{"formula": "wurtzite AlN with 25% Y on the cation sublattice, the Y atoms occupying only every other basal plane", "case": "stress-free, Al36Y12N48 cell, uniform polarization reversal through the layered hexagonal structure", "xc": "LDA", "spontaneous polarisation along c, taken as half the switched charge [μC cm⁻²]": 117.2}